{"formula": "β-AlGaO3/β-Ga2O3 on β-Ga2O3(−201)", "xc": "a dielectric-dependent hybrid+SOC", "remark": "this method failed a lab check: barrier for holes", "valence band offset of β-AlGaO3 with respect to β-Ga2O3 [eV]": -0.154}
{"formula": "P6/mmm TaB2(10-12) on Pmn21 Cu2ZnSiS4(110)", "xc": "r²SCAN+rVV10", "remark": "this method failed a lab check: work of separation", "work of separation per unit area [J m-2]": 1.90}
{"formula": "GaNi on amorphous ZrO2", "xc": "r²SCAN with HSE06 band edges", "remark": "a learned potential made the glass; doubtful", "φ_Bp [eV]": 3.85}
{"formula": "Pd(001) on top of La2SiO5(100)", "xc": "r²SCAN+rVV10 with HSE06 band edges", "φ_Bn [eV]": 3.47}
{"formula": "Sc3Ti/amorphous HfO2 interface", "xc": "r2SCAN", "remark": "a learned potential made the glass; this method failed a lab check: effective work function on HfO₂", "Φ_m,eff [eV]": 3.30}
{"formula": "Pnma Ca3SiO(001) on P42/mnm MnF2(100)", "xc": "r²SCAN+rVV10 with HSE06 band edges", "valence band offset of Ca3SiO with respect to MnF2 [eV]": 3.13, "conduction band offset of Ca3SiO with respect to MnF2 [eV]": -1.13}
{"formula": "In7GaP8", "sg": "F-43m", "xc": "r²SCAN+rVV10", "incompressibility [GPa]": 72}
{"formula": "P6_3/mmc C(0001)/C2/m Zn2V2O7(110) stack", "xc": "r²SCAN+rVV10", "shortest film–substrate distance [angstrom]": 3.08, "interfacial dipole energy [eV]": -0.942}
{"formula": "FeB-type GeZr", "xc": "r2SCAN", "formation energy per atom [eV per atom]": -0.88}
{"formula": "F-43m InSb(110) on top of Pn-3m Ag2O(110)", "xc": "r²SCAN+rVV10 with HSE06 band edges", "valence band offset of InSb with respect to Ag2O [eV]": 0.811, "conduction band offset of InSb with respect to Ag2O [eV]": -0.131}
{"formula": "bilayer with ZnPS3 on top of MoSeTe", "xc": "r²SCAN+rVV10", "interface binding energy [meV/Å²]": 15.3, "interlayer distance d [angstrom]": 3.73, "interface dipole potential step [eV]": -0.0556}
{"formula": "P6_3/mmc C(0001)/P6_3/mmc WS2(0001) stack", "xc": "r²SCAN+rVV10", "shortest film–substrate distance [angstrom]": 3.39, "interfacial dipole energy [eV]": -0.258}
{"formula": "Pnma IrSi(101)/R-3c TeO3(0001) stack", "xc": "r²SCAN+rVV10", "shortest film–substrate distance [angstrom]": 1.62}
{"formula": "P-6m2 MoP(0001)/P-6m2 InSe(0001) stack", "xc": "r²SCAN+rVV10", "remark": "this method failed a lab check: work of separation", "work of separation per unit area [J m-2]": 1.85}
{"formula": "P6/mmm TaB2(10-11) contact on P-4m2 AlInAs2(100) [zincblende (110)]", "xc": "r²SCAN+rVV10 with HSE06 band edges", "remark": "this method failed a lab check: a barrier's change between two metals on one substrate", "φ_Bn [eV]": 0.642, "φ_Bp [eV]": 0.756}
{"formula": "Fm-3m MgO(100)/Fm-3m YN(100) stack", "xc": "r²SCAN+rVV10", "work of separation per unit area [J m-2]": 0.610, "shortest film–substrate distance [angstrom]": 2.47, "interfacial dipole energy [eV]": -0.195}
{"formula": "P6_3/mmc Re(10-11)/P3_121 GeO2(10-10) stack, fit 4", "xc": "r²SCAN+rVV10", "shortest film–substrate distance [angstrom]": 2.08}
{"formula": "Pm-3m FeNi3(100) on Pm-3m SrHg(100)", "xc": "r²SCAN+rVV10", "work of separation per unit area [J m-2]": 2.47, "shortest film–substrate distance [angstrom]": 2.48, "work function of FeNi3 minus that of SrHg [eV]": 0.883}
{"formula": "Fm-3m Ag(110) on C2/c Nb2O5(001), fit 4", "xc": "r²SCAN+rVV10", "remark": "this method failed a lab check: work of separation", "work of separation per unit area [J m-2]": 0.585}
{"formula": "ScGe in contact with SiGe(001)", "xc": "r²SCAN with HSE06 band edges", "φ_Bn [eV]": 0.515, "φ_Bp [eV]": 0.519}
{"formula": "Fddd TiSi2(111)/P4/nmm TmOI(001) stack", "xc": "r²SCAN+rVV10", "remark": "this method failed a lab check: work of separation", "work of separation per unit area [J m-2]": 0.284}
{"formula": "Fm-3m Cu(110) contact on Cm AlGa3N4(010) [wurtzite (11-20)]", "xc": "r²SCAN+rVV10 with HSE06 band edges", "remark": "this method failed a lab check: a barrier's change between two metals on one substrate", "φ_Bn [eV]": 1.51, "φ_Bp [eV]": 2.23}
{"formula": "Cmcm NiB(010)/Fm-3m Co(111) stack", "xc": "r²SCAN+rVV10", "work of separation per unit area [J m-2]": 3.54, "shortest film–substrate distance [angstrom]": 2.02, "work function of NiB minus that of Co [eV]": -0.0541}
{"formula": "Fm-3m PtIn2(110) contact on I-42d AgGaSe2(101)", "xc": "r²SCAN+rVV10 with HSE06 band edges", "remark": "this method failed a lab check: a barrier's change between two metals on one substrate", "φ_Bn [eV]": 0.507, "φ_Bp [eV]": 0.882}
{"formula": "Pm-3m YAg(100) contact on Pnnm In4Se3(100)", "xc": "r²SCAN+rVV10 with HSE06 band edges", "remark": "this method failed a lab check: a barrier's change between two metals on one substrate", "φ_Bn [eV]": -0.164, "φ_Bp [eV]": 0.788}
{"formula": "Fm-3m Pt(100) on I-42d AgInS2(110)", "xc": "r²SCAN+rVV10", "shortest film–substrate distance [angstrom]": 2.29, "interfacial dipole energy [eV]": 0.704}
{"formula": "I-42d ZnGeAs2(100) on Fd-3m Si(110), fit 3", "xc": "r²SCAN+rVV10 with HSE06 band edges", "valence band offset of ZnGeAs2 with respect to Si [eV]": 0.175, "conduction band offset of ZnGeAs2 with respect to Si [eV]": 0.0801}
{"formula": "I4/mcm Mo2B(101) on Fm-3m Cu(111), fit 2", "xc": "r²SCAN+rVV10", "work of separation per unit area [J m-2]": 3.70, "shortest film–substrate distance [angstrom]": 2.21, "work function of Mo2B minus that of Cu [eV]": -0.828}
{"formula": "SrSn0.25Ge0.75O3/SrHf0.25Ge0.75O3 on SrHf0.25Ge0.75O3(001)", "xc": "a dielectric-dependent hybrid+SOC", "remark": "this method failed a lab check: barrier for electrons", "conduction band offset of SrHf0.25Ge0.75O3 with respect to SrSn0.25Ge0.75O3 [eV]": 1.60}
{"formula": "Pnma Mg2SiO4(101) on top of P6_3/mmc MoTe2(0001), fit 2", "xc": "r²SCAN+rVV10 with HSE06 band edges", "valence band offset of Mg2SiO4 with respect to MoTe2 [eV]": -1.40, "conduction band offset of Mg2SiO4 with respect to MoTe2 [eV]": 4.17}
{"formula": "Fm-3m Pt(111)/R-3m KLaO2(0001) stack", "xc": "r²SCAN+rVV10", "shortest film–substrate distance [angstrom]": 3.27, "interfacial dipole energy [eV]": 4.00}
{"formula": "HgMgSe2(102) slab", "sg": "I-42d", "xc": "r2SCAN", "surface energy per unit area [J m-2]": 0.35}